First-principles data

crystal, space group, case, method, remark, result
BaGa3Al4, P4/mmm, "calcium substituting for barium, on 1 of 4 sublattice sites", DFT (PBEsol), -, DOS within ~0.4 eV of E_F 0.273 states/eV per atom
Mn6Ga5, P6_3/mmc, "neutral gallium-site vacancy (next to 2 Ga and 6 Mn), 44-site supercell", DFT (PBEsol), -, DOS within ~0.4 eV of E_F 0.765 states/eV per atom; spin polarisation of the electronic states near the Fermi level 16.63 %; max. atomic spin moment m_s 2.478 μB
CaRu2P2, I4/mmm, "strontium substituting for calcium, on 1 of 5 sublattice sites", TM, -, DOS within ~0.4 eV of E_F 0.312 states/eV per atom
ScPt6Zn, P4/mmm, "Mg substituting for Zn, 1 in 4", DFT (r2SCAN), -, DOS within ~0.4 eV of E_F 0.673 states/eV per atom
GdNiGa4, P2_1/m, "zirconium substituting for gadolinium, on 1 of 4 sublattice sites", hybrid DFT (HSE06), -, DOS within ~0.4 eV of E_F 0.247 states/eV per atom; spin polarisation of the electronic states near the Fermi level 0.31 %; total spin moment per cell 21.32 μB; max. atomic spin moment m_s 7.109 μB
Al3BN2P2, P3m1, "neutral phosphorus-site vacancy (3-fold site), 32-site supercell", DFT (PBEsol), -, DOS within ~0.4 eV of E_F 0.130 states/eV per atom
DyAgCu4, F-43m, -, v2-sregTM, "doubtful: the cells may be in different spin or electronic states, so their differences needn't come from the stated change", DOS within ~0.4 eV of E_F 1.046 states/eV per atom; spin polarisation of the electronic states near the Fermi level -54.26 %; max. atomic spin moment m_s 4.634 μB
CaMg2La, Fm-3m, "neutral Mg vacancy, 32-atom cell", DFT (r2SCAN), -, DOS within ~0.4 eV of E_F 0.854 states/eV per atom
Y4Sn3, I-43d, -, hybrid DFT (HSE06), -, DOS within ~0.4 eV of E_F 0.421 states/eV per atom
Mg8YAg4, C2/m, "neutral silver-site vacancy, 26-site supercell", DFT (r2SCAN), -, DOS within ~0.4 eV of E_F 0.499 states/eV per atom
Pt4Bi3SbAs4, R3, -, TPSS, -, DOS within ~0.4 eV of E_F 0.232 states/eV per atom
VCrIr6, P-6m2, -, DFT (PBEsol), -, DOS within ~0.4 eV of E_F 0.637 states/eV per atom
SrZn2InGa, I4mm, "neutral antisite zinc on the strontium sublattice, 25-site supercell", DFT (PBEsol), -, DOS within ~0.4 eV of E_F 0.359 states/eV per atom
CaAu6Ga2, P-31m, "neutral gallium self-interstitial, 27-site supercell", DFT (r2SCAN), -, DOS within ~0.4 eV of E_F 0.312 states/eV per atom
Au2Cu3InSn6, R-3, -, DFT (PBEsol), -, DOS within ~0.4 eV of E_F 0.382 states/eV per atom
TiCo3Al2, Cmmm, "neutral Ti vacancy, 36-atom cell", DFT (r2SCAN), doubtful, DOS within ~0.4 eV of E_F 0.385 states/eV per atom; spin polarisation of the electronic states near the Fermi level 36.60 %; total spin moment per cell 3.711 μB; max. atomic spin moment m_s 0.818 μB
RuAgSn4, Fmmm, "neutral antisite silver on the ruthenium sublattice, 24-site supercell", DFT (r2SCAN), -, DOS within ~0.4 eV of E_F 0.316 states/eV per atom
HfIrIn, P-62m, "neutral hafnium-site vacancy, 27-site supercell", r2SCAN+SOC, -, DOS within ~0.4 eV of E_F 0.500 states/eV per atom
MgSnIn4Se8, R3m, "neutral Se vacancy (next to 3 In and 1 Sn), 28-atom cell", optPBE-vdW, -, DOS within ~0.4 eV of E_F 0.116 states/eV per atom
RhPd6Ni, P4/mmm, "Co substituting for Rh, 1 in 4", optPBE-vdW, -, DOS within ~0.4 eV of E_F 1.593 states/eV per atom; spin polarisation of the electronic states near the Fermi level -26.93 %; total spin moment per cell 14.09 μB; max. atomic spin moment m_s 2.069 μB
Ti3AgCu4, Pmm2, "neutral copper-site vacancy (next to 4 Cu and 8 Ti), 32-site supercell", v2-sregTM, -, DOS within ~0.4 eV of E_F 0.840 states/eV per atom
TaNb2WSe8, Pmm2, -, r2SCAN+D3(BJ), -, DOS within ~0.4 eV of E_F 0.531 states/eV per atom
EuCr2As2, Immm, -, DFT (r2SCAN), -, DOS within ~0.4 eV of E_F 1.070 states/eV per atom; max. atomic spin moment m_s 6.858 μB
NbVSb4, Cm, "tantalum substituting for niobium, on 1 of 6 sublattice sites", hybrid DFT (HSE06), -, DOS within ~0.4 eV of E_F 0.174 states/eV per atom
W2Ru5Ir, I4/mmm, -, hybrid DFT (HSE06), -, DOS within ~0.4 eV of E_F 0.608 states/eV per atom
Fe3Ir, R-3m, "Au substituting for Ir, 1 in 8", DFT (PBEsol), -, DOS within ~0.4 eV of E_F 0.863 states/eV per atom; spin polarisation of the electronic states near the Fermi level -5.71 %; total spin moment per cell 67.31 μB; max. atomic spin moment m_s 2.671 μB
Ta2V3Co, R-3m, -, LAK, -, DOS within ~0.4 eV of E_F 0.999 states/eV per atom
CrMn2Ni, Fm-3m, -, DFT (r2SCAN), doubtful, DOS within ~0.4 eV of E_F 0.761 states/eV per atom; spin polarisation of the electronic states near the Fermi level 1.30 %; max. atomic spin moment m_s 3.394 μB
Mg6ZnGa, C2/m, "neutral magnesium-site vacancy (next to 1 Ga, 10 Mg and 1 Zn), 32-site supercell", DFT (PBEsol), -, DOS within ~0.4 eV of E_F 0.408 states/eV per atom
MgCu6O8, Fm-3m, "neutral Mg-on-Cu antisite, 30-atom cell", HISS, -, DOS within ~0.4 eV of E_F 0.307 states/eV per atom
CoPdP, P4/nmm, "nickel substituting for cobalt, on 1 of 8 sublattice sites", AM05, -, DOS within ~0.4 eV of E_F 0.352 states/eV per atom
CaNb2Ru3, P4/mmm, "Zr substituting for Nb, 1 in 8", OFR2, -, DOS within ~0.4 eV of E_F 0.492 states/eV per atom